transformation of Si(OH)(NH2)2(NHSiH3) plus H2O into SiH3(NH2) plus Si(OH)2(NH2)2 under aqueous conditions, pure water as a continuum only, non-dissociated solutes at 1 mol/L / LC-ωPBE-D3(BJ)/SMD//B3LYP-D4 (remark: checked against only a few measurements) / Gibbs energy of reaction at 25 °C: -36.2 kJ/mol
gas-phase ion-pair formation e⁻ + SiH3Et → SiH2Et⁺ + H⁻ + e⁻ / r2SCAN-D4//ωB97X-D3(BJ) (remark: not checked against measurements) / thermochemical threshold energy at 0 K: 10.23 eV